Computed values

## TiC (titanium carbide) (space group Fm-3m), O trapped at a vacancy of C, O coordinated by 6 Ti
r2SCAN results
remark: not checked against measurements
binding energy of interstitial O to the vacancy (positive if they attract, without zero-point energy): 4.19 eV
binding energy of interstitial O to the vacancy (positive if they attract, with zero-point energy): 4.19 eV

## NbN (niobium nitride) (space group P-6m2), O trapped at a vacancy of N, O adjacent to 6 Nb and 2 N
r²SCAN+rVV10 on rescaled r²SCAN geometries results
remark: not checked against measurements
binding energy of interstitial O to the vacancy (positive if they attract, without zero-point energy): 6.28 eV
binding energy of interstitial O to the vacancy (positive if they attract, with zero-point energy from r2SCAN): 6.32 eV